ZnV4C2P (P-6m2, hexagonal)
functional: DFT-PBEsol
DOS within ~0.2 eV of E_F: 0.442 states/eV per atom
polycrystalline shear modulus in the Voigt-Reuss-Hill approximation: 131.8 GPa
Young's modulus (Voigt–Reuss–Hill average): 322.7 GPa
second-order elastic constant C11: 371.3 GPa
second-order elastic constant C12: 87.56 GPa
second-order elastic constant C13: 130.8 GPa

Mg5SSeTe3 (R3m, rhombohedral)
functional: DFT-HSE06
calculated E_gap: 2.53 eV

Ba2CdWO6 (I4/m), at 6 GPa
functional: SevenNet-l3i5 (machine-learned potential)
lowest optical phonon frequency at Γ (imaginary shown as negative): 34.57 cm⁻¹

BaAuSi3 (I4mm)
functional: mBEEF
average volume per atom: 20.2 Å3/atom

francium rhodium fluoride Fr2RhF5 (P4/mmm, tetragonal)
functional: DFT (LDA)
DOS within ~0.2 eV of E_F: 0.817 states/eV per atom
spin polarization around the Fermi energy: -34.65 %
maximum local spin moment: 0.233 Bohr magnetons

Ga3InPSb3 (P3m1, trigonal), -3% uniaxial strain along [1-100]
functional: PET-OMAD-S (machine-learned potential)
remark: without LO-TO splitting
highest optical phonon frequency at Γ: 306 cm⁻¹

ZrTa2Ti3 (P4/mmm)
functional: MS1
DOS within ~0.2 eV of E_F: 1.550 states/eV per atom

Co4ZrTaSi4 (Cmmm)
functional: DFT-PBEsol
remark: without LO-TO splitting
highest optical phonon frequency at Γ: 552 cm⁻¹